Calculated properties

Q: What does rev-vdW-DF2 give for Sr2TeBr2 (R-3m)?
A: The me* is 0.58 m_e.

Q: What does LDA+SOC give for KRbNaInF6 (F-43m)?
A: The me* is 0.55 m_e.

Q: What does HSE give for SnSi2Ge3 (Cm)?
A: The me* is 0.20 m_e.

Task: estimate the HISS result for MgZnCdSe2Te (Cm).
Answer: me* 0.15 m_e

Q: What does GGA-PBEsol give for CuBOSe (Cc)?
A: The me* is 0.22 m_e.

Q: What does mBJ give for Cu3YAl2O6 (C2/m, No. 12)?
A: The me* is 0.75 m_e.

Q: What does DFT-LDA give for Li3H3As2 (Pm, No. 6)?
A: The me* is 0.53 m_e.

Q: What does r²SCAN give for CaMg3Bi2N6 (P1, No. 1)?
A: The me* is 0.22 m_e.

Task: estimate the DFT-LDA result for SrPbS2 (P4/mmm, No. 123).
Answer: me* 0.14 m_e

Q: What does GGA-PBEsol give for K3RbGe2As4 (Cm, No. 8)?
A: The me* is 1.05 m_e.

Task: estimate the rev-vdW-DF2 result for beta-strontium carbodiimide (pressurized to 2 GPa).
Answer: me* 0.58 m_e

Q: What does MS0 give for Cs2KCl3 (P-3m1, No. 164)?
A: The me* is 0.45 m_e.

Task: estimate the HISS result for CdBe6S7 (R3m, No. 160).
Answer: me* 0.39 m_e

Q: What does HSE give for ZnCd2O3 (Cc)?
A: The me* is 0.17 m_e.

Task: estimate the GGA-PBEsol result for AgCaAsO4 (I-4, No. 82).
Answer: me* 0.46 m_e

Task: estimate the EV93 result for Ba2CaSrNb2O9 (P-3m1, No. 164).
Answer: me* 0.97 m_e

Task: estimate the optB88-vdW result for BaSr2CaSe3S (Pm, No. 6) (remark: doubtful).
Answer: me* 0.39 m_e

Task: estimate the GAM result for ZnGa4As4S (R3m, No. 160) (remark: doubtful: the gap is so narrow that the bands may be inverted).
Answer: me* 0.03 m_e

Q: What does r²SCAN give for Cu2InGaTe4 (I-42m, No. 121) (remark: doubtful: the gap is so narrow that the bands may be inverted)?
A: The me* is 0.16 m_e.

Q: What does r²SCAN give for MgBeSnPbP2As2 (P1, No. 1) (remark: doubtful)?
A: The me* is 0.18 m_e.

Q: What does HSE give for Hg2Zn3SSe4 (R3m)?
A: The me* is 0.09 m_e.

Task: estimate the r²SCAN result for Ti2N2O (I4/mmm) (remark: doubtful).
Answer: me* 0.31 m_e

Q: What does GGA-PBEsol give for Ga2SSeTe (Cm)?
A: The me* is 0.15 m_e.

Task: estimate the r2SCAN+D3(BJ) result for CsNaAg2Te2 (P-3m1, No. 164).
Answer: me* 0.13 m_e

Task: estimate the mTASK result for Ba4Zr3O10 (I4/mmm, No. 139).
Answer: me* 0.56 m_e

Q: What does r2SCAN+D3(BJ)-ATM give for K6Au2Se3S (R3, No. 146)?
A: The me* is 0.44 m_e.

Task: estimate the r²SCAN result for LaSH (P-6m2).
Answer: me* 0.42 m_e

Task: estimate the r2SCAN+rVV10 result for Pb6HgS6Se (R3m, No. 160).
Answer: me* 0.93 m_e

Task: estimate the DFT-LDA result for In3Ga3SeS2Te3 (P1, No. 1) (remark: doubtful: it relaxed to a cell whose proportions differ from the given one's by over 8%).
Answer: me* 0.17 m_e

Task: estimate the GGA-PBEsol result for YCuSe2 (R-3m, No. 166).
Answer: me* 0.61 m_e

Q: What does r2SCAN+D3(BJ) give for Sb4Se4Br3Cl (P3m1, No. 156)?
A: The me* is 0.33 m_e.

Task: estimate the LDA+SOC result for Ca2PdSe (R-3m).
Answer: me* 0.11 m_e